Simulation summary

[r²SCAN] Ba3SrGa3Al3O12Te [P1]: net moment = 0.00 μB per atom